Calculated properties

trigonal Ga₂AlP₂As (space group P3m1), Sn-on-As substitution (Sn_As), substitution level 1/4
functional: PBE+D3(BJ)
remark: doubtful: the moment doesn't fit the electron count, so bands are partly filled on this k-mesh
computed occupied-unoccupied gap: 0.000 eV

monoclinic ordered Si₀.₅Ge₀.₅ (space group Cm), Bi-on-Ge substitution (Bi_Ge) (site 3 of 6), substitution level 1/18
functional: PBEsol
computed occupied-unoccupied gap: 0.000 eV

orthorhombic Ti₂PtNiSi₂ (space group Pmc2₁)
functional: PBE
computed occupied-unoccupied gap: 0.000 eV

TaAs2 (space group C2/m), neutral As vacancy (5-fold site), under -0.8% of biaxial strain in the (010) plane, 36-atom cell
functional: PBEsol
computed occupied-unoccupied gap: 0.000 eV

tetragonal PbGeSi₁₄ (space group P4̄2m), neutral Si self-interstitial (Siᵢ), supercell size: 32 atoms
functional: PBEsol
computed occupied-unoccupied gap: 0.081 eV

hexagonal GeHfO₄ (space group P6₃mc), As-on-O substitution (As_O) (site 1 of 2), substitution level 1/24
functional: HSE06
computed occupied-unoccupied gap: 2.452 eV
net spin magnetisation per cell: 1 Bohr magnetons
maximum site-projected spin moment: 0.393 Bohr magnetons

CuAu-I ordered In₀.₅Ga₀.₅As, neutral Li at an interstitial site (Liᵢ), supercell size: 32 atoms
functional: PBE
computed occupied-unoccupied gap: 0.000 eV

NaCl-type SnSe, Sb-on-Se substitution (Sb_Se), 25% Sb doping
functional: PBE
computed occupied-unoccupied gap: 0.000 eV

trigonal In₅GaN₆ (space group P3m1), Mg-on-In substitution (Mg_In) (site 2 of 5), substitution level 1/15
functional: LDA
computed occupied-unoccupied gap: 0.000 eV

tetragonal ordered In₀.₅Ga₀.₂₅Al₀.₂₅N (space group I4̄), neutral In vacancy (V_In) (site 1 of 2), 32-atom simulation cell, +1.5% equibiaxial strain parallel to (001)
functional: PBEsol
computed occupied-unoccupied gap: 0.000 eV

hexagonal WCrS₄ (space group P6̄m2)
functional: LDA
computed occupied-unoccupied gap: 0.101 eV

trigonal ordered GaSe₀.₇₅S₀.₂₅ (space group P3m1), Ge-on-Ga substitution (Ge_Ga) (site 1 of 4), substitution level 1/16
functional: optB86b-vdW
remark: doubtful: the moment doesn't fit the electron count, so bands are partly filled on this k-mesh
computed occupied-unoccupied gap: 0.000 eV